Simulation summary

stannite copper manganese tin selenide (#121), +2% equibiaxial strain in (001), other strain components zero by HSE06 (remark: doubtful) -> calculated band gap 0.7 eV; vs observed: unstrained Cu2MnSnSe4 (kesterite, I-4): band gap = 0.88 eV (direct)
BeCdSe2 (#31) by HSE06 -> calculated band gap 2.4 eV
MgVI4 (#166), uniaxially strained by +3.6% along [11-20] by PBE0 (remark: doubtful: the k-points may have missed a band edge, or a crossing of bands) -> calculated band gap 4.4 eV
Al3InS6 (#8), +3% equibiaxial strain in (001), other strain components zero by HSE06 -> calculated band gap 3.6 eV
Pd3FeZn2 (#123) by HSEsol -> calculated band gap 0.0 eV
Na5CuO2Te (#123) by QSGW -> calculated band gap 4.1 eV
Ti2Hf5C7 (#160) by HSE06 -> calculated band gap 1.3 eV
SrCaZr2N4 (#99), at the lattice parameters of SrCaTi2N4 by LDA -> calculated band gap 0.9 eV